## Ti_Hf substitutional defect in the TiN(001)/m-HfO<sub>2</sub>(010)/TiN(001) heterostructure with 7.5 O/nm² in excess, 2.9 Å from the electrode's outer plane at interface 1, at a site bonded to 7 O, 9.4×10¹³ per cm²
GGA-PBEsol results
remark: one site in one model; only its sign was checked against measurements
shift of the electron barrier (positive if the effective work function rises): 0.08 eV

## V_O in a TaN(001)/a-HfO<sub>2</sub>/TaN(001) stack, d = 1.9 Å from the electrode's outermost plane, interface 2, 2 Hf + 1 Ta coordination, 8.0×10¹³ cm^-2
HSE results
remark: one site in one model; the defect moves or rebonds away from this site; includes a wider rearrangement of the stack; another form of the defect shifts it differently; only its sign was checked against measurements
shift of the electron barrier (positive if the effective work function rises): 0.24 eV